DFT results

Compound & Symmetry & Case & Functional & Remark & Result \\
\hline
LuPt2Si2 & P4/nmm & neutral Lu interstitial, 30-atom cell, from the pure elements & r2SCAN meta-GGA & doubtful & formation energy 3.04 eV \\
orthorhombic Cu2GeSe3 & - & Pd dopant on a Cu site, 1-in-10 replacement & r²SCAN+rVV10 & - & DOS near EF (about ±0.4 eV) 0.259 states/eV per atom \\
Sc5Ru4In & P4/mmm, #123 & - & DFT-LDA & - & computed electronic band gap 0.00 eV \\
r-BN & - & C dopant on a N site, 1-in-32 replacement & rVV10 & - & substitutional energy 4.02 eV \\
ZrRuAl & P-62m & - & HSE12s & - & DOS near EF (about ±0.2 eV) 0.613 states/eV per atom \\
Zr4S5SeTe2 & Pm, #6 & As dopant on a S site (site 5 of 5), 1-in-15 replacement & optB88-vdW & - & DOS near EF (about ±0.4 eV) 0.173 states/eV per atom \\
NbS2H & R3m, #160 & two-dimensional crystal, layer number N = 1 & r²SCAN+D3(BJ) & - & cleavage energy Ecl 0.42 J/m^2 \\
Mg2Ga & R32, #155 & (10-10) slab, 9.2 Å thick & HSE06 hybrid DFT & - & DOS near EF (about ±0.2 eV) 0.337 states/eV per atom \\
Rb2NaRhBr6 & P-3m1, #164 & (10-10) slab, 12.7 Å thick & HSE12s & - & computed electronic band gap 3.45 eV \\
CaPbSn2Te3S & C2/m, #12 & - & MACE-MPA-0 (machine-learned potential) & - & bulk modulus 41 GPa \\
Hf2ZrSnS8 & C2/m, #12 & - & rVV10 & - & lowest optical phonon frequency at Γ (imaginary shown as negative) 41.98 cm-1 \\
Nb9AlB17 & C2/m, #12 & short dopant–dopant distance & r²SCAN+D3(BJ) & - & DOS near EF (about ±0.4 eV) 0.332 states/eV per atom \\
TiVMoCo & P4mm, #99 & Al dopant on a Co site, 1-in-8 replacement & r²SCAN+rVV10 & - & DOS near EF (about ±0.4 eV) 0.811 states/eV per atom; spin polarisation in the vicinity of the Fermi level 19.02 %; net spin magnetization integrated over the cell 3.488 Bohr magnetons; maximum atom-resolved spin moment 1.411 Bohr magnetons \\
BiSbS3 & C2/m, #12 & two-dimensional crystal, layer number N = 1 & rev-vdW-DF2 & - & electron affinity χ 5.12 eV \\
PdAuSnBi & P3m1, #156 & neutral Pd on the Au site, cell size N_atoms = 36 & r2SCAN meta-GGA & - & DOS near EF (about ±0.4 eV) 0.438 states/eV per atom \\
TiNi2Si3 & I4/mmm, #139 & (1 0 1) slab, 11.0 Å thick & HSE06 hybrid DFT & - & DOS near EF (about ±0.2 eV) 0.277 states/eV per atom \\